First-principles data

According to HSE06 hybrid DFT, monoclinic AlInGaBAs4 [Pm] has a calculated band-gap energy of 0.9 eV.
According to HSE06 hybrid DFT, CuAu-ordered copper indium diselenide ((001) in-plane biaxial strain of -1.5%) has a calculated band-gap energy of 0.7 eV. When unstrained CuInSe2 (chalcopyrite, I-42d) is measured, the band gap is 1.02 eV.
According to r²SCAN+rVV10, orthorhombic Cr2InGaO8 [Imm2] (keeping the Mo2InGaO8 lattice) has a net magnetic moment μ of 0.2 μB per atom.
According to WC, SrSi2 [P-3m1] (remark: doubtful: it includes the strain energy of another functional's geometry) has an E − E(I41/amd) of 12.93 meV atom⁻¹.
According to DFT (PBEsol), Mo4CoSi [I422] has a bulk modulus of 273 GPa.
According to HSE06 hybrid DFT, Al2InGa2As5 [Cm] (-1.2% biaxial strain in the (010) plane) has a lattice parameter a of 20.94 angstrom, a b lattice parameter of 4.103 angstrom, a unit-cell parameter c of 5.696 angstrom, a D_calc of 4.815 g/cm^3, an average nearest-neighbor distance ⟨dNN⟩ of 2.455 angstrom and a shortest In–neighbor distance in the first coordination shell of 2.591 angstrom.
At the WC level, hexagonal MoNi2 [P6/mmm] shows a lowest optical-branch frequency at the BZ center (negative for an imaginary mode) of 46.09 cm-1.
According to HSE06+D3(BJ), orthorhombic TeSe3O8 [Ama2] (-1% strain applied along the [010] axis) has a lowest optical-branch frequency at the BZ center (negative for an imaginary mode) of 27.85 cm-1.
According to HSE06 hybrid DFT, SrMn2P2 [P-3m1] (on the lattice of CaMn2P2) (remark: doubtful: it relaxed to a cell whose proportions differ from the given one's by over 8%) has a lowest optical-branch frequency at the BZ center (negative for an imaginary mode) of 128.6 cm-1.
At the SevenNet-0 (machine-learned potential) level, NaMoIn2F6 [Fm-3m] shows a cell volume per atom of 17 Å³/atom.
According to HSE06 hybrid DFT, LaAu2ZnCd [F222] has a cell volume per atom of 22 Å³/atom.
According to r2SCAN meta-GGA, trigonal BaZnOTe [P3m1] has a cell volume per atom of 26 Å³/atom.